Simulation summary

Formula, Symmetry, System, Functional, Remark, Result
CNTi₂, I4₁/amd, "Cd in an interstitial position, chemically ordered alloy", DFT-r2SCAN, not checked against measurements; it pushes an atom of N off its site, solution energy of Cd relative to bulk Cd 12.07 eV
AlMo₃, Pm-3n, Ag-for-Mo substitution, DFT-r2SCAN, not checked against measurements, "defect formation energy of dissolved Ag, chemical potentials fixed by bulk Ag and bulk Mo 2.54 eV"